DFT results

NbNi2Si3 (No. 115) by HSE -> calculated energy band gap 0.00 eV
HfSH2 (R3m), on the lattice of HfSeH2 by r2SCAN+SOC -> calculated energy band gap 0.71 eV
Fr2CsCuF6 (Fm-3m), on the lattice of Fr2CsAgF6 by GGA-PBEsol -> calculated energy band gap 1.08 eV
ordered Hf0.125Ti0.125Zr0.75 (No. 65), on the lattice of HfTiNb6 by HSE -> calculated energy band gap 0.00 eV
Li2TlI3 (P-4m2), at 2 GPa by HSE -> calculated energy band gap 3.45 eV
Sn3SeS5 (No. 146) by GW (G0W0@r2SCAN) -> calculated energy band gap 2.32 eV
NbTa2W3 (No. 35) by GGA-PBEsol -> calculated energy band gap 0.00 eV
YScP (No. 139) by AM05 -> calculated energy band gap 0.00 eV